| Formula | Case | Method | Remark | Energy of the crystal that it was cut from relative to the bulk wurtzite (P63mc) phase [meV per cation] |
|---|---|---|---|---|
| (110) slab in vacuum with 7 cation layers cleaved from bulk rock-salt ZnO (space group Fm-3m) | no adsorbates | r²SCAN on r²SCAN+rVV10 geometries | not checked against measurements | 203.3 |